| crystal | case | method | remark | workfunction [eV] |
|---|---|---|---|---|
| MoReS4 | freestanding sheet, +3% biaxial strain in its plane | PBEsol | - | 4.49 |
| NbSe2 | sheet | LDA | - | 5.77 |
| TiSSe | freestanding sheet | r2SCAN | doubtful | 5.49 |
| MoTe2 | freestanding sheet, +1.5% uniaxial strain in its plane, at right angles to a shortest lattice vector, other dimensions held | PBEsol | - | 4.59 |
| TaWTe4 | freestanding sheet | r2SCAN | - | 4.97 |
| Fe2SbPSe6 | freestanding sheet | PBEsol | doubtful | 4.49 |
| PdNb2Te6 | freestanding sheet, +1.5% biaxial strain in its plane | PBEsol | - | 4.72 |
| CrSe2 | sheet | HSEsol | doubtful: this k-mesh is coarse for a metal | 6.52 |
| TiVO4 | freestanding sheet, +0.75% uniaxial strain in its plane, at right angles to a shortest lattice vector | WC | - | 6.26 |
| Cr3Se4 | freestanding sheet, +1% uniaxial strain along a shortest lattice vector | LDA | - | 5.16 |
| HfTe2 | freestanding sheet | HSE06 | doubtful: this k-mesh is coarse for a metal | 4.69 |
| NiTe | sheet, on the lattice of CuTe | PBEsol | - | 4.44 |